r²SCAN gives Sc3RhGa3Ge2 (#189) an electrons per atom (filled shells, Ga 4p) of 2.3, a band centre from the Fermi level (filled shells, Ga 4p) of -4.11 eV, an electrons per atom (filled shells, Ge 4s) of 1.3, a band centre from the Fermi level (filled shells, Ge 4s) of -9.52 eV, an electrons per atom (filled shells, Ge 4p) of 3.1 and a band centre from the Fermi level (filled shells, Ge 4p) of -3.59 eV.
r²SCAN predicts that La2Au3ZnSi4 (P-4m2) has an interband ε2 (0.5 eV) of 62, an interband ε2 (0.75 eV) of 47, an interband ε2 (1 eV) of 34, an interband ε2 (1.25 eV) of 22, an interband ε2 (1.5 eV) of 18 and an interband ε2 (2 eV) of 20.